DFT results

PET-OMat-S (machine-learned potential) predicts that FeIrSc4 [P4/mmm, #123] has a compression modulus of 72 GPa.
r2SCAN meta-GGA gives ReW8 [I4/mmm, #139] (at the lattice parameters of Nb8Re) a compression modulus of 203 GPa.
PET-OMAD-S (machine-learned potential) gives C4TiW2Zr [C2/m, #12] a compression modulus of 284 GPa.
PET-OMat-S (machine-learned potential) gives IrLa3Mg3Pd2 [P-62m, #189] a compression modulus of 63 GPa.
r2SCAN meta-GGA gives Al6Ba4O12Se [I-43m, #217] a compression modulus of 89 GPa.
MACE-MPA-0 (machine-learned potential) predicts that Mo2N4NbZr [P-3m1, #164] has a compression modulus of 285 GPa.
PET-MAD-S 1.6 (machine-learned potential) predicts that HgMg3S3Te [R3m, #160] has a compression modulus of 51 GPa.
PET-MAD-S 1.6 (machine-learned potential) gives Al3Cu4 [C2/m, #12] (remark: doubtful: it relaxed to a cell whose proportions differ from the given one's by over 8%) a compression modulus of 116 GPa.
DFT (PBEsol) gives MgPb3S6Sn2 [C2/m, #12] a compression modulus of 59 GPa.
r2SCAN meta-GGA predicts that Hf2InO7Y [Imma, #74] has a compression modulus of 178 GPa.
BLYP predicts that B2 MgLa [Pm-3m] has a compression modulus of 30 GPa.
HSE06 hybrid DFT gives AlC2Cr2Ti [P63/mmc, #194] (remark: doubtful) a compression modulus of 162 GPa.
DFT (PBEsol) predicts that AlCoGa [P42/mmc, #131] has a compression modulus of 136 GPa.
r2SCAN meta-GGA gives cubic Laves phase CaNi2 a compression modulus of 102 GPa.
PET-OMat-S (machine-learned potential) gives AsIn4Sb3 [I222, #23] a compression modulus of 49 GPa.
DFT (PBEsol) predicts that CGaTi3 [Pm-3m, #221] has a compression modulus of 166 GPa.
EAM (force field) gives CoW [Pm-3m, #221] (remark: not the ground state) a compression modulus of 261 GPa.
MACE-MPA-0 (machine-learned potential) predicts that B2Cr2Pd [Immm, #71] (remark: not the ground state; doubtful: the cell is unstable against strain in DFT) has a compression modulus of 223 GPa.
DFT (PBEsol) gives Ag2Al5Ti [I4/mmm, #139] a compression modulus of 109 GPa.
HSE06 hybrid DFT gives Bi2Hf6Sn [P-62m, #189] a compression modulus of 117 GPa.
PET-OMat-S (machine-learned potential) gives BaNiO5PdY [P4mm, #99] a compression modulus of 121 GPa.
SevenNet-0+D3(BJ) (machine-learned potential) gives F3PS [Pnma, #62] (remark: doubtful: it relaxed to a cell whose proportions differ from the given one's by over 8%) a compression modulus of 12 GPa.
PET-OMat-S (machine-learned potential) gives LaInCu2Te4 [P2/m] a compression modulus of 38 GPa.
PET-OMat-S (machine-learned potential) predicts that AsC2Hf4S [P-6m2, #187] has a compression modulus of 168 GPa.